{"compound": "TiNbPdAl", "space_group": "P4mm", "method": "r²SCAN", "intensity reflection coefficient at 450 nm [%]": 51, "intensity reflection coefficient at 550 nm [%]": 57, "intensity reflection coefficient at 633 nm [%]": 59, "intensity reflection coefficient at 650 nm [%]": 59}
{"compound": "hexagonal C2 Ge1 N1 Nb4", "space_group": "P-6m2, No. 187", "method": "r²SCAN", "intensity reflection coefficient at 450 nm [%]": 50, "intensity reflection coefficient at 550 nm [%]": 52, "intensity reflection coefficient at 633 nm [%]": 54, "intensity reflection coefficient at 650 nm [%]": 54}
{"compound": "HfAlSi", "space_group": "Cmcm", "method": "r²SCAN", "intensity reflection coefficient at 450 nm [%]": 54, "intensity reflection coefficient at 550 nm [%]": 54, "intensity reflection coefficient at 633 nm [%]": 53, "intensity reflection coefficient at 650 nm [%]": 52}
{"compound": "trigonal Al1 C1 Hf3 N1", "space_group": "P-3m1, No. 164", "method": "r²SCAN", "intensity reflection coefficient at 450 nm [%]": 44, "intensity reflection coefficient at 550 nm [%]": 55, "intensity reflection coefficient at 633 nm [%]": 55, "intensity reflection coefficient at 650 nm [%]": 54}
{"compound": "tetragonal Mg8 Y1 Zn4", "space_group": "I4/mmm, No. 139", "method": "r²SCAN", "intensity reflection coefficient at 450 nm [%]": 77, "intensity reflection coefficient at 550 nm [%]": 77, "intensity reflection coefficient at 633 nm [%]": 77, "intensity reflection coefficient at 650 nm [%]": 76}
{"compound": "cubic In2 N1 Rh6", "space_group": "Fm-3m, No. 225", "method": "r²SCAN", "intensity reflection coefficient at 450 nm [%]": 44, "intensity reflection coefficient at 550 nm [%]": 58, "intensity reflection coefficient at 633 nm [%]": 62, "intensity reflection coefficient at 650 nm [%]": 62}
{"compound": "trigonal Cu1 Pt2 Si2 Y1", "space_group": "P-3m1, No. 164", "method": "r²SCAN", "intensity reflection coefficient at 450 nm [%]": 32, "intensity reflection coefficient at 550 nm [%]": 54, "intensity reflection coefficient at 633 nm [%]": 67, "intensity reflection coefficient at 650 nm [%]": 68}
{"compound": "tetragonal Ag2 Sc1 Sr1", "space_group": "P4/mmm, No. 123", "method": "r²SCAN", "intensity reflection coefficient at 450 nm [%]": 44, "intensity reflection coefficient at 550 nm [%]": 49, "intensity reflection coefficient at 633 nm [%]": 43, "intensity reflection coefficient at 650 nm [%]": 44}
{"compound": "orthorhombic Ag6 Au5 Sb1", "space_group": "Immm, No. 71", "method": "r²SCAN", "intensity reflection coefficient at 450 nm [%]": 66, "intensity reflection coefficient at 550 nm [%]": 75, "intensity reflection coefficient at 633 nm [%]": 77, "intensity reflection coefficient at 650 nm [%]": 77}
{"compound": "orthorhombic Ge1 N2 Ti4", "space_group": "Cmcm, No. 63", "method": "r²SCAN", "intensity reflection coefficient at 450 nm [%]": 43, "intensity reflection coefficient at 550 nm [%]": 50, "intensity reflection coefficient at 633 nm [%]": 55, "intensity reflection coefficient at 650 nm [%]": 55}
{"compound": "Sc4AgAu3", "space_group": "R-3m", "method": "r²SCAN", "intensity reflection coefficient at 450 nm [%]": 31, "intensity reflection coefficient at 550 nm [%]": 30, "intensity reflection coefficient at 633 nm [%]": 48, "intensity reflection coefficient at 650 nm [%]": 50}
{"compound": "quaternary Heusler TaFeCoAl", "method": "r²SCAN", "intensity reflection coefficient at 450 nm [%]": 53, "intensity reflection coefficient at 550 nm [%]": 48, "intensity reflection coefficient at 633 nm [%]": 46, "intensity reflection coefficient at 650 nm [%]": 45}